* originally adsorbate-free (101) facet of anatase TiO2 after an uptake of 1.7 HF per nm², 1.16 nm² surface cell: r2SCAN+rVV10 (remark: from a provisional projection) mean F-Ti ICOHP for added F bonded to 1 Ti -5.82 eV, ICOBI-derived mean bond order of F–Ti bonds formed by added F having 1 Ti in the first coordination shell 0.85